Task: estimate the WC result for orthorhombic VW₃O₈ (Immm, No. 71) (remark: doubtful: it includes the strain energy of another functional's geometry).
Answer: enthalpy of mixing ΔH_mix from the P42/mnm end members VO₂ and WO₂ -21.72 meV per atom